Computed values

compound	space group	theory	E<sub>f</sub> [eV/atom]
Ag<sub>2</sub>KCs<sub>3</sub>Sb<sub>2</sub>	Pm	r2SCAN+rVV10	-0.49
Nb<sub>4</sub>Y<sub>5</sub>La<sub>7</sub>O<sub>28</sub>	Pm	r2SCAN	-3.62
TiScSe<sub>3</sub>	C2/m	r2SCAN	-1.59
Ti9InAl2	P4/mmm	r2SCAN	-0.23
vanadium(IV) oxyfluoride	P2<sub>1</sub>/c	r2SCAN+U	-2.85
Co<sub>4</sub>LaCa	R3m	r2SCAN	0.15
NiC<sub>4</sub>O<sub>4</sub>·6H<sub>2</sub>O	P2<sub>1</sub>/c	r2SCAN+U+rVV10	-0.96
Ga<sub>3</sub>ZnON<sub>3</sub>	P1	r2SCAN	-0.85
MnThBr6	P-31m	r2SCAN+U+rVV10	-1.62
Zn<sub>5</sub>Zr<sub>6</sub>Hf	Immm	r2SCAN	-0.20
In<sub>2</sub>Pd<sub>2</sub>Mg	P-3m1	r2SCAN	-0.62
TaCoRuGa	F-43m	r2SCAN	-0.44